Computed values

According to ωB97X-D3(BJ), gaseous Mo(PH3)⁺ (sextet, cation of: (phosphine)molybdenum) has a distance between the molybdenum and phosphorus atoms of 2.514 angstrom.
At the ωB97X-D3(BJ) level, gaseous Mo(PMe3)⁺ (sextet, cation of: (trimethylphosphine)molybdenum) shows a distance between the molybdenum and phosphorus atoms of 2.494 angstrom.